At the r2SCAN meta-GGA level, MnFeCo3PtNi2 (P2/m, monoclinic) shows an average distance between Fe and its 12 nearest neighbours of 2.551 angstrom and an average distance between Mn and its 12 nearest neighbours of 2.586 angstrom.

According to r2SCAN meta-GGA, Ag at the Rh position (Ag_Rh) in MgTiIrRh (F-43m, cubic) (1 out of 8) has a lattice constant a of 6.171 angstrom, an average nearest-neighbor distance at the 8-coordinate dopant site of 2.708 angstrom and a volumetric strain based on volume per atom of 1.093 %.

At the BEEF-vdW level, the (100) facet of SnPtO4 (Cmmm, orthorhombic) (film 16.3 angstroms in thickness) shows an electron work function of 7.40 eV.

At the DFT (PBEsol) level, Sn substituting for Ti (site 3 of 3) in Cr2Ti3CN4 (R3m) (1 in 12) (remark: doubtful: the cells may differ in a second way, such as a distortion that only some of them made, so their differences needn't come from the stated change) shows a D(E) averaged from about 0.4 eV below to about 0.4 eV above E_F of 0.480 states/eV per atom, an electron spin polarization in an energy window around E_F of 12.84 %, a net spin magnetisation per cell of 9.976 μB and a maximum local spin moment of 1.919 μB.

According to HSE06 hybrid DFT, Au4InSi (P-1, triclinic) has a computed energy band gap of 0.00 eV.

At the r2SCAN+D3(BJ)-ATM level, Cd substituting for Sn in Ca2SnO4 (Pbam) (1 in 4) shows a substitutional energy of 5.32 eV.

At the r2SCAN meta-GGA level, H at the O position (H_O) (3-fold site) in Ba3WO6 (tribarium tungstate) (C2/m, monoclinic) (1 out of 24) shows a substitutional energy of 4.75 eV.

At the rSCAN level, Sr at the Ba position (Sr_Ba) in BaYAgTe3 (Cmcm, orthorhombic) (1 out of 6) (remark: doubtful: it includes the strain energy of another functional's geometry) shows a substitutional energy of 0.46 eV.

At the PBEsol+DMFT level, NbWS3Se (P2_1/m, monoclinic) shows a highest long-lived on-site d-electron moment in the paramagnetic (PM) phase of 0.130 μB, a max. instantaneous d moment of 1.686 μB and a m*/m_band of 1.057.

At the HSE06 hybrid DFT level, RuInPb (Imma) shows a computed energy band gap of 0.00 eV.

According to r2SCAN meta-GGA, the (001) facet of TiSbTe (Immm, orthorhombic) (film 12.9 angstroms in thickness) has an average nearest-neighbour interatomic distance of 2.867 angstrom, a slab thickness between the outermost nuclei of 11.99 angstrom and a minimum nearest-neighbour distance of 2.815 angstrom.

At the DFT (PBEsol) level, a neutral P vacancy (site 1 of 3) in Y2RuNi3P4 (P-4m2) (30-atom cell, from the pure elements) shows an energy of formation of 1.12 eV.

At the r2SCAN+D3(BJ)-ATM level, W at the Sc position (W_Sc) in SrScPt2In (I-4m2, tetragonal) (1 out of 5) shows a D(E) averaged from about 0.4 eV below to about 0.4 eV above E_F of 0.630 states/eV per atom.

At the TM level, TiMoCo3Pt3 (P-4m2, tetragonal) shows a D(E) averaged from about 0.4 eV below to about 0.4 eV above E_F of 0.804 states/eV per atom, an electron spin polarization in an energy window around E_F of -30.95 % and a maximum local spin moment of 1.629 μB.

According to r2SCAN+D3(BJ), W at the Ti position (W_Ti) in ZrTi2Mo (P4/mmm, tetragonal) (1 out of 16) has a substitutional energy of -0.02 eV.

According to OFR2, TaCu2Al (P4mm) has a D(E) averaged from about 0.4 eV below to about 0.4 eV above E_F of 0.379 states/eV per atom.

At the r2SCAN meta-GGA level, Al2PAs (P2_1/m, monoclinic) shows a mean atomic volume of 22.5 Å^3/atom.

According to HSE06 hybrid DFT, the neutral Al vacancy (V_Al) in Ca6ZnAl (C2/m, monoclinic) (pure-element reservoirs, 32-atom supercell) (remark: doubtful: it includes the strain energy of another functional's geometry) has an energy of formation of 1.01 eV.

According to HSE12s, the (100) surface of ZrSi2 (Cmcm) (7.3 Å film) has a computed energy band gap of 0.00 eV. When bulk ZrSi2 (Cmcm) is measured, the band gap is 0 eV (metallic, no gap).

According to HSE06 hybrid DFT, a neutral S vacancy (site 6 of 8) in ZrNb2MoS8 (P3m1) (36-atom cell) has a net spin magnetisation per cell of 7.538 μB and a maximum local spin moment of 0.596 μB.

According to PET-OMat-S (machine-learned potential), Rb4SbAsSn2H2 (Pm) has a shear modulus (VRH average) of 7.50 GPa, a Young's modulus E in the Hill approximation of 19.30 GPa, a maximum zone-centre phonon frequency ω_max of the modelled cell of 1347 cm⁻¹, an excess enthalpy over a mechanical mixture of P21/m Rb2SbSnH and P21/m Rb2AsSnH of 4.513 meV/atom, a ν_VRH of 0.286 and a speed of sound (longitudinal, polycrystalline) of 2.593 km s⁻¹.

According to r2SCAN meta-GGA, a neutral As-on-P antisite defect (As_P) (site 2 of 2) in Ga7P2As5 (Cm, monoclinic) (calculated in a cell of 28 atoms) has a computed largest gap near E_F of 1.288 eV and a computed E_LUMO − E_HOMO of 1.288 eV.

At the HSE06 hybrid DFT level, the (010) facet of AgTl2CrCl6 (C2/m, monoclinic) (film 13.8 angstroms in thickness) shows a maximum local spin moment of 2.852 μB.

According to PBEsol+DMFT, Nb substituting for Ti in Cr2TiO4 (C2/c) (1 in 4) has a highest long-lived on-site d-electron moment in the paramagnetic (PM) phase of 3.859 μB and a max. instantaneous d moment of 3.926 μB.

At the DFT (PBEsol) level, the neutral Se vacancy (V_Se) (site 2 of 2) in Pb4Se3Te (I4/mmm, tetragonal) (calculated in a cell of 32 atoms) shows a computed E_LUMO − E_HOMO of 0.000 eV.

At the HSEsol level, a neutral Al-on-Pt antisite defect (Al_Pt) in PtNi3Al4 (I4/mmm, tetragonal) (calculated in a cell of 32 atoms) shows a D(E) averaged from about 0.4 eV below to about 0.4 eV above E_F of 0.278 states/eV per atom.

At the r2SCAN+D3(BJ) level, La2PbI2 (P-3m1, trigonal) shows a mean atomic volume of 40.8 Å^3/atom.

According to HSEsol, a (110) surface slab of Zr2TaFe (approximately 9 Å thick, with Ru on the outermost Fe sites) has a computed energy band gap of 0.00 eV.

According to r2SCAN+SOC, the (110) facet of FePd4 (I4/m, tetragonal) (film 4.3 angstroms in thickness) (remark: doubtful: it includes the strain energy of another functional's geometry) has a surface energy per unit area of 1.91 J/m^2.

At the HSE06 hybrid DFT level, the (100) facet of Fe6Ga2Al (C2/m, monoclinic) (film 3.9 angstroms in thickness) (remark: doubtful: the cells may differ in a second way, such as a distortion that only some of them made, so their differences needn't come from the stated change) shows a D(E) averaged from about 0.2 eV below to about 0.2 eV above E_F of 0.291 states/eV per atom and an electron spin polarization in an energy window around E_F of -4.60 %.

According to DFT (PBEsol), Zr3C (R-3m, rhombohedral) has a minimum optical phonon frequency ω_min at the Γ point (imaginary modes negative) of 55.63 cm⁻¹.

According to DFT (PBEsol), Co4Ni (Immm) has a lattice constant a of 2.436 angstrom, a b-axis lattice constant of 3.485 angstrom, a lattice constant c of 12.20 angstrom, a density of 9.438 g/cm^3, an average nearest-neighbour interatomic distance of 2.428 angstrom and a minimum nearest-neighbour distance of 2.426 angstrom.